First-principles data

crystal, case, method, remark, result
Si(100)-2×1 fully covered by F-Si-Si-F dimers, "one impact of a neutral 25 eV Ar atom, incident along the normal, aimed at a point 0.1 Å from the highest Si atom, on a line that passes 0.59 Å from F 1.5 Å above the top and 0.10 Å from Si at the top, slab at 0 K", DFT-r2SCAN, "not checked against measurements; one trajectory, not a mean", lasting change in total energy on going from the undisturbed target and free incident particle to the relaxed target plus any departed particles at rest 3.13 eV
clean Ru(0001), "tricarbonyl(trimethylenemethane)ruthenium adsorbed on a full inhibitor layer of (dimethylamino)trimethylsilane (bound by SiMe3(NMe2) → SiC5H14N* + ½ H2; 1.9 per nm²), less one molecule per cell,, at a gas pressure of 10 Pa, in a 1.57 nm² simulation cell", transition-state theory on rev-vdW-DF2//r2SCAN+rVV10, not checked against measurements; with estimated vibrations, "log10(θ) at adsorption-desorption equilibrium for the intact molecule, 250 °C, reactions ignored 0.0"